With r²SCAN, we obtain for interstitial Mn in TiC in Fm-3m (remark: not checked against measurements) a solution energy (against bulk Mn) of 6.29 eV.
With r²SCAN, we obtain for a substitutional copper impurity at the nitrogen site (Cu(N)) in Ti2CN in I4_1/amd, #141 (an ordered alloy) (remark: not checked against measurements) a solution energy (against bulk Cu and N2) of 6.05 eV.
With r²SCAN+rVV10 on r²SCAN geometries, we obtain for an Ge atom inserted into amorphous Al2O3 (charge 0, mean over cells' lowest sites) (remark: not checked against measurements; a learned potential made the glass) a solution energy (against bulk Ge) of 2.75 eV and a solution energy (against a free Ge atom) of -1.31 eV.
Calculations on a substitutional copper impurity at the carbon site (Cu(C)) in W2C in P-31m, #162 (the lowest of the inequivalent sites) with PBEsol on r²SCAN geometries (remark: not checked against measurements) yield a solution energy (against bulk Cu and diamond) of 3.62 eV.
With HSE06 on r²SCAN geometries, we obtain for an interstitial Tl atom in OSG (SiCOH) with two methyl groups per three Si atoms (charge 0, mean over cells' lowest sites) (remark: not checked against measurements; the glass is a bond-switching model) a solution energy (against a free Tl atom) of -0.01 eV.
Calculations on an Ga atom inserted into amorphous SiO2 (charge +2, Fermi level at mid-gap, mean over cells' lowest sites) with HSE06 on r²SCAN geometries (remark: not checked against measurements; a learned potential made the glass) yield a solution energy (against a free Ga atom) of 0.90 eV.
With PBEsol on r²SCAN geometries, we obtain for Mn on Ti's site in TiN in Fm-3m (rich limits set by the pure elements or spontaneous vacancies, ignoring other compounds) (remark: not checked against measurements) a solution energy (Ti-rich, Mn from bulk Mn) of 2.56 eV and a solution energy (N-rich, Mn from bulk Mn) of 0.02 eV.
Calculations on one N2 molecule in HfSiO4 in non-crystalline form (at one cell's lowest site, centred 2.97 Å from the nearest atom of the undisturbed glass, closest contact N to O 2.84 Å) with rev-vdW-DF2 on r²SCAN+rVV10 geometries (remark: not checked against measurements; a learned potential made the glass) yield a solution energy (from the free gas, negative if bound) of -0.26 eV.
With PBEsol on r²SCAN geometries, we obtain for a molybdenum interstitial defect (Mo(i)) in HfN in Fm-3m, #225 (remark: not checked against measurements) a solution energy (against bulk Mo) of 10.69 eV.
With optB86b-vdW on r²SCAN geometries, we obtain for a substitutional zinc impurity at the nitrogen site (Zn(N)) in WN in Pm-3m, #221 (remark: not checked against measurements) a solution energy (against bulk Zn and N2) of 3.49 eV.
Calculations on one triplet O2 molecule in BPSG (Si28B6P4O75 model, Si:B:P = 14:3:2) (at one cell's lowest site, centred 3.01 Å from the nearest atom of the undisturbed glass, closest contact O to O 3.05 Å) with r²SCAN on r²SCAN+rVV10 geometries (remark: not checked against measurements; the glass is a bond-switching model; the search can miss sites where the gas takes an electron or reacts) yield a solution energy (from the free gas, negative if bound) of -0.09 eV.
With HSE06 on r²SCAN geometries, we obtain for an extra Ru atom in amorphous Si4O5N2 (charge -1, Fermi level at mid-gap, mean over cells' lowest sites) (remark: not checked against measurements; a learned potential made the glass) a solution energy (against a free Ru atom) of -1.97 eV.